ωB97M-V/C-PCM//B3LYP-D4 predicts that the aqueous cleavage of the Si-N bond of SiH(OH)2-NHSiH3 (a cluster model of silicon nitride) by HF (3 further explicit waters, etchant at 1 mol/L, associative path) (remark: this method missed its lab check; ωB97M-V's Si-N barriers are far below those from measured etch rates) has a Gibbs energy of activation at 25 °C taken as the largest increase from the reactants or any preceding minimum of 53.8 kJ/mol and a log10 k (Eyring, per bond, k in s⁻¹, 25 °C, 1 M etchant) of 3.4.